Simulation summary

Q: What does one-shot HSE06 on r²SCAN+rVV10 orbitals and geometries give for a freestanding (111)-oriented Hf$_{0.5}$Zr$_{0.5}$O$_{2}$ thin film 5 cation layers thick, cut from the ferroelectric orthorhombic Pca2_1 phase (1 H$_{2}$O adsorbed for every 45 Å² of each face, alternately stacked Hf and Zr planes, polar direction parallel to c) (remark: not checked against measurements; includes the effect of the field from its faces' net charge)?
A: The excess energy per surface area (mean of both faces, relative to the crystal and free H2O at 0 K) is 0.782 J/m² and the energy relative to the bulk monoclinic (P21/c) phase and free H2O at 0 K is 287.7 meV per cation.

Q: What does LDA on r²SCAN+rVV10 geometries give for a freestanding (001)-oriented ZrO$_{2}$ thin film 6 cation layers thick, cut from the ferroelectric orthorhombic Pca2_1 phase ([001] polar axis, 1×2 in-plane cell, 3 F⁻ per 53 Å² cell added to the positive side, each paired with one F replacing O on the negative side) (remark: not checked against measurements; includes the effect of the field from its faces' net charge)?
A: The excess energy per surface area (mean of both faces, relative to the crystal and free HF and H2O at 0 K) is 0.553 J/m² and the energy relative to the bulk monoclinic (P21/c) phase and free HF and H2O at 0 K is 193.7 meV per cation.

Task: estimate the r²SCAN on r²SCAN+rVV10 geometries result for a free-standing (011) film of 8 cation layers cut from polar orthorhombic (Pca21) HfO2 (polar axis c, with 1 × (O added as a peroxide) on each face per 37 Å² cell) (remark: not checked against measurements; includes the effect of the field from its faces' net charge; it may have no barrier to the lower form; only metastable).
Answer: excess energy per surface area (mean of both faces, relative to the crystal and free O2 at 0 K) 1.934 J/m² and energy relative to the bulk monoclinic (P21/c) phase and free O2 at 0 K 622.2 meV per cation